Calculated properties

revPBE0 run on Ag2CdGeTeS3 (P1) finished: calculated band gap = 2.38 eV
HISS run on CoTi₄ (I4/m), (100)-oriented surface, 14.0 Å film finished: calculated band gap = 0.00 eV
DFT (PBEsol) run on KZnSb (P-6m2), (11-20) surface, 9.0 Å film finished: electron affinity (EA) = 2.77 eV
r²SCAN+rVV10 run on Ni2SeTe2 (P-1), (001) surface, 19.9 Å film finished: WF = 4.81 eV